Calculated properties

Sr2Pb2Sb2O [I4mm] was studied in LAK (remark: doubtful: it includes the strain energy of another functional's geometry), where its energy of formation equals -1.06 eV per atom.
Zr4CoAg [P4/mmm] was studied in HSE06 (remark: doubtful: it includes the strain energy of another functional's geometry), where its energy of formation equals -0.19 eV per atom.
CuAlSTe [Cc] was studied in rSCAN (remark: doubtful: it includes the strain energy of another functional's geometry), where its energy of formation equals -0.67 eV per atom.
Within r²SCAN+rVV10, TiPtSeSTe2 [P1] is found to have an energy of formation of -0.80 eV per atom.
Within PBEsol, Nb2CrFe3 [R-3m] is found to have an energy of formation of -0.17 eV per atom.
Within LDA, Rh2In2Sn [P4/mbm] (remark: doubtful: it includes the strain energy of another functional's geometry) is found to have an energy of formation of -0.28 eV per atom.
Within HSE06, CsRb2Mg12As9 [Cmmm] is found to have an energy of formation of -0.77 eV per atom.
Ir2RhAl4 [P2/m] was studied in BEEF-vdW, where its energy of formation equals -0.84 eV per atom.